Calculated properties

Compound	Case	Functional	Remark	Energy of the transition state less that on the clean surface, both relative to the gas [eV]
elementary step CH3OH(ad) → CH2OH(ad) + H(ad) on acac-modified Rh(111) (ligand density 1.9 nm⁻²)	1.57 nm² cell, acac: acetylacetonate	RPBE//rev-vdW-DF2	the barrier may be too high, as the path starts above the reactants' lowest state; the clean surface's cell may differ in width	-0.12
reaction Ru(cod)(CO)3* → Ru(cod)(CO)2* + CO* on Ru(0001) precovered with 10.1 H per nm²	1.59 nm² cell, cod: 1,5-cyclooctadiene	rev-vdW-DF2	this method missed its lab check on clean surfaces' barriers; the search may have missed a lower arrangement of the layer; the clean surface's value is doubtful	0.65
reaction Ir(EtCp)(chd)* → Ir(cyclo[C(CHCH3)CHCHCHCH])(chd)* + H* on Ir(111) precovered with 5.6 NH per nm²	1.61 nm² cell, chd: 1,3-cyclohexadiene	r²SCAN+rVV10//rev-vdW-DF2	the same calculation in rev-vdW-DF2 missed its lab check on clean surfaces' barriers; the barrier may be too high, as the path starts above the reactants' lowest state; counts from the reactant's rearranged layer; the top may be too high, as its layer is in a higher form than the reactant's; the search may have missed a lower arrangement of the layer; it binds differently on the clean surface	1.35
the reaction AlH3(N(CH3)3)* → AlH2(N(CH3)3)* + H* on Mo(110) precovered with 2.3 (Cp) per nm²	1.75 nm² cell	RPBE//rev-vdW-DF2	the clean surface's cell may differ in width	0.88